{"compound": "Tb3Cu4Sn4 intermetallic", "space_group": "Immm", "method": "DFT (r2SCAN)", "resistivity times mean free path along worst axis [×10⁻¹⁶ Ω m²]": 51.5}